First-principles data

compound  symmetry  case  functional  remark  result
reaction Al(C2H5)2(Cp)* → Al(C2H5)(Cp)* + C2H5* on Al/Ir-terminated IrAl(110)  -  -  r2SCAN+rVV10//rev-vdW-DF2  the same calculation in rev-vdW-DF2 missed its lab check  E_TS − E_IS, with the adsorbed reactant as initial state 0.45 eV; E_TS relative to the gas-phase reactant -3.44 eV
In3AlAs4  P-43m  interstitial Cl, an ordered alloy, in the growth that favours it most, with chemical potentials relative to the elements of -2.07 eV for Cl  r2SCAN+rVV10 with HSE06 band edges  a lower state may be missing; not checked against measurements  formation energy at the VBM for charge state +1 1.96 eV; formation energy at the VBM for charge state 0 2.89 eV; formation energy at the VBM for charge state -1 3.63 eV; formation energy (E_F = E_g/2) 2.48 eV
gaseous Mg(EtCp)  -  name: (ethylcyclopentadienyl)magnesium  ωB97M-V//ωB97X-D3(BJ)  -  change in cation energy upon geometry optimization from the neutral structure -0.22 eV; energy change of the anion on relaxation from the neutral geometry -0.28 eV
an isolated pair of neutral Kr and Bi atoms  -  lowest electronic state found, classical scattering by the repulsive part of the potential, by centre-of-mass energy  scalar-relativistic LDA  not checked against measurements  elastic momentum-transfer cross section Q_m at 100 eV 5.70 Å²; elastic momentum-transfer cross section Q_m at 300 eV 3.57 Å²; elastic momentum-transfer cross section Q_m at 1000 eV 2.01 Å²; elastic momentum-transfer cross section Q_m at 3000 eV 1.09 Å²